Computed values

1. Pt3Fe2Mo (P4/mmm): GGA-PBEsol D(E) averaged from about 0.2 eV below to about 0.2 eV above EF 0.712 states/eV per atom, spin polarisation in the vicinity of the Fermi level -14.90 %, max. atomic spin moment ms 2.874 μB
2. Zr2Te (Cmcm), +1.5% biaxial strain in the (010) plane: rev-vdW-DF2 D(E) averaged from about 0.2 eV below to about 0.2 eV above EF 0.755 states/eV per atom
3. C15 ZrMo2 (Fd-3m): WC D(E) averaged from about 0.2 eV below to about 0.2 eV above EF 0.561 states/eV per atom
4. Zn4Pt3 (R-3m): HSE D(E) averaged from about 0.2 eV below to about 0.2 eV above EF 0.316 states/eV per atom, isotropic shear modulus μ (Hill approximation) 34.48 GPa, isotropic Young's modulus in the Voigt–Reuss–Hill (VRH) scheme 95.74 GPa, elastic tensor component C11 220.5 GPa, elastic tensor component C12 123.4 GPa, elastic tensor component C13 102.5 GPa